Calculated properties

| crystal | system | method | remark | E_t − E_v (-1/-2), a-Al₂O₃ [eV] |
|---|---|---|---|---|
| an O vacancy near the interface of amorphous Al2O3 on amorphous SiO2 | 5.2 Å into the amorphous Al2O3 from interface 1 | TASK | one site in one model; a metastable level in HSE06; the same calculation in HSE06 missed its lab check | 4.41 |